DFT results

Crystal & Symmetry & Functional & Result \\
\hline
tetragonal Nb$_{8}$Pt & No. 139 & r²SCAN & interband contribution to ε$_{2}$ at 0.5 eV 121; interband contribution to ε$_{2}$ at 0.75 eV 84; interband contribution to ε$_{2}$ at 1 eV 59; interband contribution to ε$_{2}$ at 1.25 eV 51; interband contribution to ε$_{2}$ at 1.5 eV 39; interband contribution to ε$_{2}$ at 2 eV 26 \\
hexagonal Ti$_{4}$SnC$_{2}$Bi & No. 187 & r²SCAN & interband contribution to ε$_{2}$ at 0.5 eV 63; interband contribution to ε$_{2}$ at 0.75 eV 40; interband contribution to ε$_{2}$ at 1 eV 26; interband contribution to ε$_{2}$ at 1.25 eV 20; interband contribution to ε$_{2}$ at 1.5 eV 22; interband contribution to ε$_{2}$ at 2 eV 17 \\
LuNiP & P63/mmc & r²SCAN & interband contribution to ε$_{2}$ at 0.5 eV 24; interband contribution to ε$_{2}$ at 0.75 eV 15; interband contribution to ε$_{2}$ at 1 eV 16; interband contribution to ε$_{2}$ at 1.25 eV 15; interband contribution to ε$_{2}$ at 1.5 eV 13; interband contribution to ε$_{2}$ at 2 eV 17 \\
orthorhombic ordered LaGe$_{0.5}$Si$_{1.5}$ & No. 25 & r²SCAN & interband contribution to ε$_{2}$ at 3 eV 9.8; interband contribution to ε$_{2}$ at 5 eV 7.7 \\
hexagonal Sr$_{2}$Au$_{6}$Ge$_{3}$ & No. 189 & r²SCAN & interband contribution to ε$_{2}$ at 0.5 eV 50; interband contribution to ε$_{2}$ at 0.75 eV 35; interband contribution to ε$_{2}$ at 1 eV 44; interband contribution to ε$_{2}$ at 1.25 eV 26; interband contribution to ε$_{2}$ at 1.5 eV 23; interband contribution to ε$_{2}$ at 2 eV 15 \\
tetragonal SrCu$_{2}$InS$_{4}$ & No. 121 & r²SCAN & interband contribution to ε$_{2}$ at 0.5 eV 6.6; interband contribution to ε$_{2}$ at 0.75 eV 2.0; interband contribution to ε$_{2}$ at 1 eV 0.70; interband contribution to ε$_{2}$ at 1.25 eV 0.42; interband contribution to ε$_{2}$ at 1.5 eV 0.79; interband contribution to ε$_{2}$ at 2 eV 2.8 \\
monoclinic Ca$_{3}$Mg$_{2}$Au$_{4}$ & No. 12 & r²SCAN & interband contribution to ε$_{2}$ at 3 eV 5.0; interband contribution to ε$_{2}$ at 5 eV 4.5 \\
tetragonal VW$_{5}$Mo$_{2}$ & No. 139 & r²SCAN & interband contribution to ε$_{2}$ at 3 eV 23; interband contribution to ε$_{2}$ at 5 eV 23 \\
rhombohedral Ti$_{3}$TaC$_{2}$ & No. 166 & r²SCAN & interband contribution to ε$_{2}$ at 3 eV 12; interband contribution to ε$_{2}$ at 5 eV 9.8 \\
orthorhombic ordered LaIn$_{0.5}$Al$_{1.5}$ & No. 69 & r²SCAN & interband contribution to ε$_{2}$ at 3 eV 13; interband contribution to ε$_{2}$ at 5 eV 9.8 \\
monoclinic Y$_{6}$IrSe$_{3}$S$_{2}$ & No. 12 & r²SCAN & interband contribution to ε$_{2}$ at 3 eV 5.1; interband contribution to ε$_{2}$ at 5 eV 6.4 \\
monoclinic Zr$_{2}$AuZn$_{2}$ & No. 12 & r²SCAN & interband contribution to ε$_{2}$ at 0.5 eV 70; interband contribution to ε$_{2}$ at 0.75 eV 58; interband contribution to ε$_{2}$ at 1 eV 44; interband contribution to ε$_{2}$ at 1.25 eV 33; interband contribution to ε$_{2}$ at 1.5 eV 25; interband contribution to ε$_{2}$ at 2 eV 18 \\
C15 TaV$_{2}$ & - & r²SCAN & interband contribution to ε$_{2}$ at 3 eV 16; interband contribution to ε$_{2}$ at 5 eV 13 \\
TmOs2 & P63/mmc & r²SCAN & interband contribution to ε$_{2}$ at 0.5 eV 85; interband contribution to ε$_{2}$ at 0.75 eV 60; interband contribution to ε$_{2}$ at 1 eV 44; interband contribution to ε$_{2}$ at 1.25 eV 33; interband contribution to ε$_{2}$ at 1.5 eV 35; interband contribution to ε$_{2}$ at 2 eV 33 \\
tetragonal Sc$_{9}$Mg$_{5}$Ni$_{4}$ & No. 123 & r²SCAN & interband contribution to ε$_{2}$ at 3 eV 10; interband contribution to ε$_{2}$ at 5 eV 6.5 \\
cubic Li$_{2}$IrGa & No. 216 & r²SCAN & interband contribution to ε$_{2}$ at 0.5 eV 20; interband contribution to ε$_{2}$ at 0.75 eV 28; interband contribution to ε$_{2}$ at 1 eV 40; interband contribution to ε$_{2}$ at 1.25 eV 28; interband contribution to ε$_{2}$ at 1.5 eV 20; interband contribution to ε$_{2}$ at 2 eV 16 \\
orthorhombic La$_{3}$Ag$_{2}$Ga$_{9}$ & No. 71 & r²SCAN & interband contribution to ε$_{2}$ at 0.5 eV 84; interband contribution to ε$_{2}$ at 0.75 eV 52; interband contribution to ε$_{2}$ at 1 eV 39; interband contribution to ε$_{2}$ at 1.25 eV 31; interband contribution to ε$_{2}$ at 1.5 eV 32; interband contribution to ε$_{2}$ at 2 eV 28 \\
tetragonal MgPt$_{3}$ & No. 139 & r²SCAN & interband contribution to ε$_{2}$ at 3 eV 14; interband contribution to ε$_{2}$ at 5 eV 5.4 \\
tetragonal MgIn$_{9}$Bi$_{2}$ & No. 123 & r²SCAN & interband contribution to ε$_{2}$ at 3 eV 7.3; interband contribution to ε$_{2}$ at 5 eV 1.5 \\
hexagonal La$_{2}$Rh$_{12}$Si$_{7}$ & No. 174 & r²SCAN & interband contribution to ε$_{2}$ at 0.5 eV 53; interband contribution to ε$_{2}$ at 0.75 eV 46; interband contribution to ε$_{2}$ at 1 eV 45; interband contribution to ε$_{2}$ at 1.25 eV 38; interband contribution to ε$_{2}$ at 1.5 eV 31; interband contribution to ε$_{2}$ at 2 eV 23 \\
rhombohedral Sc$_{3}$HfZr$_{4}$N$_{8}$ & No. 166 & r²SCAN & interband contribution to ε$_{2}$ at 0.5 eV 8.7; interband contribution to ε$_{2}$ at 0.75 eV 18; interband contribution to ε$_{2}$ at 1 eV 8.6; interband contribution to ε$_{2}$ at 1.25 eV 3.6; interband contribution to ε$_{2}$ at 1.5 eV 2.0; interband contribution to ε$_{2}$ at 2 eV 0.77 \\
tetragonal Pt$_{2}$AuAl & No. 123 & r²SCAN & interband contribution to ε$_{2}$ at 3 eV 8.8; interband contribution to ε$_{2}$ at 5 eV 6.3 \\
orthorhombic CaAg$_{2}$Al & No. 62 & r²SCAN & interband contribution to ε$_{2}$ at 3 eV 6.6; interband contribution to ε$_{2}$ at 5 eV 5.2 \\
orthorhombic SrYNi$_{2}$In$_{4}$ & No. 38 & r²SCAN & interband contribution to ε$_{2}$ at 3 eV 15; interband contribution to ε$_{2}$ at 5 eV 6.8 \\